crystal; case; theory; remark; Cl-Cl bond length in the molecule [Å]; largest sheet-atom displacement [Å]; total magnetization [Bohr magnetons]
one Cl2 molecule on free-standing monolayer h-BN with a ten-atom hole (two fused rings) whose 8 rim atoms each carry one H; the relaxed defect's two sides differ, and one is called the upper, in its physisorption well on the upper side; r²SCAN+rVV10; the molecule can also react with the sheet; 2.026; 0.24; 0.00
single Cl2 molecule on freestanding graphene with a pore formed by removing one six-carbon ring and capping each of the 6 edge atoms with one H; at the physisorption minimum; r²SCAN+rVV10; the molecule can also react with the sheet; 2.012; 0.40; 0.00